DFT results

[linear response in r2SCAN] WCoB (Pnma): λep (r2SCAN) = 0.12
[r2SCANh] ordered Ba0.2Sr0.8O (R-3m): total magnetic moment per atom = 0.0 μB per atom